DFT results

Crystal & Symmetry & System & Theory & Remark & Formation energy E$_f$ [eV] \\
\hline
Co$_7$Ti$_4$Ge$_6$ & Im$\bar{3}$m, #229 & neutral cobalt monovacancy (6-fold site), pure-element reservoirs, 34-atom supercell & r2SCAN & doubtful: it includes the strain energy of another functional's geometry & 1.90 \\
Ba$_2$S & P4/nmm, #129 & neutral interstitial nitrogen atom, Ba-rich case, periodic cell with 24 atoms & BLYP & doubtful: it includes the strain energy of another functional's geometry & -1.59 \\
AlGa$_3$P$_2$Sb$_2$ & Cmm2, #35 & neutral gallium monovacancy (site 1 of 2), pure-element reservoirs, 32-atom supercell & LAK & doubtful: it includes the strain energy of another functional's geometry & 2.46 \\
KBC4N4 & I41/a & neutral K vacancy, 40-atom cell, from the pure elements & PBEsol & - & 7.02 \\
Ge$_9$Si$_7$ & Pmm2, #25 & neutral germanium monovacancy (site 6 of 9), Ge-rich case, periodic cell with 32 atoms & HSE06 & doubtful: it includes the strain energy of another functional's geometry & 3.12 \\
Sc$_8$CN$_3$S$_3$ & R$\bar{3}$m, #166 & neutral carbon-on-nitrogen antisite, pure-element reservoirs, 60-atom supercell & PBEsol & - & 2.48 \\
Zn$_3$NiSc$_2$ & R$\bar{3}$m, #166 & neutral scandium-on-zinc antisite, pure-element reservoirs, 24-atom supercell & TM & doubtful: it includes the strain energy of another functional's geometry & 0.83 \\
AgPt$_9$Ta$_2$ & P4/mmm, #123 & neutral tantalum monovacancy, pure-element reservoirs, 24-atom supercell & r2SCAN & - & 3.81 \\
Ga$_3$In$_2$As$_5$ & Cm, #8 & neutral indium monovacancy, pure-element reservoirs, 30-atom supercell & vdW-DF-C09 & doubtful: it includes the strain energy of another functional's geometry & 2.64 \\
In$_8$Cu$_4$Ca & C2/m, #12 & neutral indium monovacancy (site 1 of 4), pure-element reservoirs, 26-atom supercell & r2SCAN & - & 0.22 \\
Ag$_2$Mg$_6$Ba & P4/mmm, #123 & neutral silver monovacancy, pure-element reservoirs, 36-atom supercell & r2SCAN & - & 0.89 \\
Ti2Pt2Se7Te & Pm & neutral Se vacancy (site 6 of 7), 24-atom cell, from the pure elements & r²SCAN+rVV10 & - & 1.96 \\
Al$_2$Ga$_6$P$_3$As$_5$ & Pm, #6 & neutral arsenic-on-aluminum antisite (site 1 of 2), pure-element reservoirs, 32-atom supercell & PBEsol & - & 2.41 \\
HfPtAl & P31m & neutral Pt-on-Al antisite, 27-atom cell, from the pure elements & HSE06 & doubtful: it includes the strain energy of another functional's geometry & -0.17 \\
AgAu$_2$PdCa$_4$ & R$\bar{3}$m, #166 & neutral palladium monovacancy, pure-element reservoirs, 32-atom supercell & r²SCAN+D3(BJ)+SOC & doubtful: it includes the strain energy of another functional's geometry & 1.21 \\
PtCa$_2$O$_4$ & Pbam, #55 & neutral platinum-on-calcium antisite, pure-element reservoirs, 28-atom supercell & HSE06 & - & 6.26 \\